DFT results

Crystal, Space group, Theory, max. long-lived d moment (PM state) [μ_B], Maximum equal-time d-shell moment [μ_B], Quasiparticle mass renormalisation
NbAgNi4, "F-43m, #216", PBEsol+DMFT, 0.087, 1.771, 1.494